DFT results

TiTa5Al2C4 (space group P-3m1) by DFT (LDA) -> density of states within about 0.4 eV of the Fermi energy 0.253 states/eV per atom
TiCuAl2 (space group P1) by OFR2 -> density of states within about 0.4 eV of the Fermi energy 0.646 states/eV per atom
Br1 I1 Sc1 (space group P21/m, monoclinic) by rVV10 -> density of states within about 0.4 eV of the Fermi energy 0.783 states/eV per atom, Hill-averaged shear modulus G_H 11.85 GPa, E_VRH 30.34 GPa, Poisson's ratio ν_H in the Hill approximation 0.280
MoCr4Ir intermetallic (space group F-43m, cubic), neutral Mo-site vacancy (V(Mo)), 24-atom host supercell by SCAN -> density of states within about 0.4 eV of the Fermi energy 0.961 states/eV per atom
Ca3Ga5 intermetallic (space group P21/m, monoclinic), Si substitutional on Ga (Si(Ga)) (site 1 of 3), 1/20 substitution by DFT (r2SCAN) -> density of states within about 0.4 eV of the Fermi energy 0.265 states/eV per atom
Mn6Rh5Pd (space group Cmmm) by hybrid DFT (HSE06) -> density of states within about 0.4 eV of the Fermi energy 0.489 states/eV per atom, DOS spin polarization near E_F 28.88 %, maximum site-projected spin moment 4.200 μ_B
scandium niobium silicide (Sc2NbSi2) (space group P4/mbm, tetragonal) by r2SCAN+SOC -> density of states within about 0.4 eV of the Fermi energy 0.756 states/eV per atom
SrLaAg10 intermetallic (space group Pmmm, orthorhombic), Zn substitutional on Ag (Zn(Ag)) (site 2 of 5), 1/20 substitution by hybrid DFT (HSE06) -> density of states within about 0.4 eV of the Fermi energy 0.414 states/eV per atom